Calculated properties

Crystal; Space group; Functional; Result
WSi2N4; P63/mmc; Meep, on r2SCAN with the gap of HSE06; "wire-grid extinction ratio at 248 nm 28.8 dB; wire-grid transmittance at 248 nm 45 %"
Rb4K4Pt; #87; r2SCAN, for the best-conducting or the mean polarisation; "photon energy at which transitions between bands give an ε2 of 1 for the best-conducting or the mean polarisation 1.75 eV; energy of the lowest plasmon for the best-conducting or the mean polarisation 2.21 eV"
BeGeAs2; #26; an optimally tuned hybrid (PBE-based, with a spin-orbit correction); calculated excess of the least direct gap over the band gap, by the optimally tuned hybrid 0.47 eV
SrIr2O4; #62; r2SCAN; "density 10.82 g/cm³; energy above competing phases 143 meV/atom; cohesive energy 5.29 eV/atom"